Crystal & Space group & Case & Method & Remark & Result \\
\hline
RhAl & No. 99 & - & PET-OMat-S (machine-learned potential) & - & atomic volume 14.0 A^3/atom \\
Gd$_2$ScInO & No. 123 & - & SevenNet-l3i5 (machine-learned potential) & not the ground state & modulus of rigidity (Hill average) 34.51 GPa; polycrystalline Young's modulus (Hill) 91.10 GPa; c$_{11}$ 119.9 GPa; c$_{12}$ 44.75 GPa; c$_{13}$ 73.42 GPa; c$_{33}$ 162.0 GPa \\
CuAu$_2$AsSe$_4$ & No. 121 & - & MACE-MPA-0 (machine-learned potential) & - & atomic volume 25.1 A^3/atom \\
Cs$_2$AuInH$_6$ & No. 8 & - & rMS-RPBEl & doubtful: it includes the strain energy of another functional's geometry & ΔH$_f$ -0.06 eV atom⁻¹ \\
In$_2$Sn & No. 12 & - & DFT-HSE06 & doubtful: it relaxed to a cell whose proportions differ from the given one's by over 8% & atomic volume 26.8 A^3/atom \\
Pt3S4Se2 & P3m1 & - & r²SCAN+rVV10 & - & density 8.254 g/cm³; mean nearest-neighbour (NN) spacing 2.424 Å; a-axis length 3.609 Å; c lattice constant 15.54 Å; mean Pt-site bond distance (CN = 6) 2.432 Å \\
Y6AlGaSe4 & C2/m & +1.5% biaxial strain in the (001) plane & DFT-HSE06 & - & electronic DOS in a window of about ±0.4 eV centered on the Fermi energy 0.196 states/eV per atom; strain energy per atom 3.814 meV atom⁻¹; average of the two in-plane principal stresses (tension taken as positive) 1.622 GPa \\
C$_2$HgN$_2$Te$_2$ & No. 14 & - & rVV10 & - & lowest zone-center optical phonon frequency (negative if imaginary) 23.53 cm-1 \\